Crystal & Space group & Case & Method & Remark & Result \\
\hline
Ca$_2$RbCl$_5$ & Immm & (100)-oriented surface, 4.2-Å-thick slab & r²SCAN & - & ionization energy 7.00 eV \\
Sn$_2$CdPb$_3$Se$_6$ & P1 & neutral missing Se atom (next to 2 Cd, 2 Pb and 2 Sn), simulation box of 24 atoms & HSE06 & - & mean outward shift of the defect site's first shell of neighbours -0.155 Å; largest shift of a host atom 1.198 Å \\
CaSc2In9 & P4/mmm & - & MS-PBEl & - & density of states within about 0.4 eV of the Fermi level 0.462 states/eV per atom \\
Mg$_2$GeSe$_4$ & I$\bar{4}$2m & (101)-oriented surface, 15.7-Å-thick slab & r²SCAN & - & ionization energy 6.39 eV \\
PtIrBaS$_6$ & P312 & - & SevenNet-0 (machine-learned potential) & - & energy of formation -0.58 eV/atom \\
Co$_2$PdGe$_2$ & P4/mbm & (100)-oriented surface, 6.8-Å-thick slab & PBEsol & - & density of states within about 0.2 eV of the Fermi level 0.829 states/eV per atom; spin polarisation near the Fermi level -30.85 %; largest spin moment on one atom 1.075 μB \\
W2Mo4C5Si & P3m1 & Sn substituting for Si, 1 in 4 & PBEsol & - & substitution energy 2.09 eV \\
MgCaGe & Pnma & (001)-oriented surface, 8.3-Å-thick slab & PBEsol & - & surface energy 0.90 J/m2 \\
Zn$_3$CuNb$_2$ & P6$_3$/mmc & (10$\bar{1}$0)-oriented surface, 8.7-Å-thick slab & HSE06 & doubtful: it includes the strain energy of another functional's geometry & surface energy 1.84 J/m2 \\
Ni$_4$PdCo & P3m1 & (11$\bar{2}$0)-oriented surface, 7.6-Å-thick slab & SevenNet-0 (machine-learned potential) & - & surface energy 1.77 J/m2 \\
TiZr$_2$N$_3$ & P$\bar{6}$2c & - & HSE06 & - & density of states within about 0.4 eV of the Fermi level 0.435 states/eV per atom \\
BaHfSn2O7 & C2 & - & PBEsol & - & computed band gap 2.08 eV \\
BiIn$_2$SbO$_4$ & P2/m & - & HSE06 & - & computed band gap 0.00 eV \\
SrBa$_2$Si$_3$O$_9$ & R$\bar{3}$m & - & PBEsol+D3 & - & mean electron mass 0.41 m_e \\
TaNb7As3P5 & C2 & neutral As vacancy (next to 6 Nb), 32-atom cell & r²SCAN & - & mean outward shift of the defect site's first shell of neighbours -0.006 Å; largest shift of a host atom 0.049 Å \\
2H-silver aluminum oxide & - & Fe incorporated on the Al sublattice, substitution level 1/8 & mTASK & - & net spin moment of the cell 5 μB; largest spin moment on one atom 4.274 μB \\
Nb$_2$CuSe$_6$ & C2/m & - & rVV10 & - & energy of formation -0.55 eV/atom \\
r-Al$_2$Ti & - & - & optB86b-vdW & - & density of states within about 0.4 eV of the Fermi level 0.460 states/eV per atom \\
Ga$_2$V$_2$Nb & C2/m & (001)-oriented surface, 14.5-Å-thick slab & r²SCAN-L & doubtful: it includes the strain energy of another functional's geometry & surface energy 2.48 J/m2 \\
ZrV4Mo & F-43m & - & r²SCAN & - & lattice constant a 7.152 Å \\
La3GeS2 & P-3m1 & (11-20) surface, 10.6 Å film & optB86b-vdW & doubtful: it includes the strain energy of another functional's geometry & surface energy 1.21 J/m2 \\
ordered Mg$_{0.25}$Cd$_{0.25}$Zn$_{0.5}$Te$_{0.25}$Se$_{0.75}$ & Pm & - & PET-OMat-S+D3(BJ) (machine-learned potential) & - & bulk modulus 50 GPa \\
In$_2$Zr$_4$N & I4$_1$/amd & (101)-oriented surface, 8.7-Å-thick slab & HSE06 & - & computed band gap 0.00 eV \\
PdPtFe$_4$ & F$\bar{4}$3m & Mn incorporated on the Fe sublattice, substitution level 1/16 & PBEsol & - & substitution energy 0.21 eV \\
TaHf$_4$Se$_{10}$ & P$\bar{3}$m1 & neutral interstitial F atom, 45-atom cell, μ$_i$ = μ$_i$(pure element) & SevenNet-l3i5 (machine-learned potential) & doubtful: it includes the strain energy of another functional's geometry & defect formation energy -1.88 eV \\
Al5PSb4 & I-4 & (100) surface, 9.5 Å film & HSE06 & - & computed band gap 0.42 eV \\
Mg3Sc4Rh & P4/mmm & neutral Sc vacancy (12-fold site), 32-atom cell & PBEsol & - & density of states within about 0.4 eV of the Fermi level 0.968 states/eV per atom; spin polarisation near the Fermi level 1.24 %; largest spin moment on one atom 0.114 μB \\
Ga$_2$Ag$_3$Sr & C2/m & (110)-oriented surface, 8.2-Å-thick slab & r²SCAN & - & work function 3.28 eV \\
ordered LaLuTeSe$_{0.5}$S$_{0.5}$ & P2/m & - & PET-OMAD-S (machine-learned potential) & - & shear modulus (Hill average) 20.10 GPa; Young's modulus (Hill average) 54.25 GPa; highest zone-centre vibration of the computed cell 283.1 cm⁻¹; energy of mixing from La4Te2SeS and Lu4Te2SeS in the P2/m structure 30.71 meV/atom; Poisson's ratio (Hill average) 0.350; longitudinal speed of sound in a polycrystal 3.353 km/s \\
ordered Cs$_{0.5}$Rb$_{1.5}$PdH$_4$ & P$\bar{4}$ & - & PBEsol & - & bulk modulus 14 GPa \\
TaW2S4Se2 & Cm & neutral S vacancy (site 2 of 4), 27-atom cell & BEEF-vdW & - & density of states within about 0.4 eV of the Fermi level 0.350 states/eV per atom \\
Cu$_8$PdSc$_3$ & P3m1 & neutral missing Sc atom (next to 12 Cu, 1 Pd and 3 Sc), 36-atom cell, μ$_i$ = μ$_i$(pure element) & HSE06 & doubtful: it includes the strain energy of another functional's geometry & defect formation energy 2.19 eV \\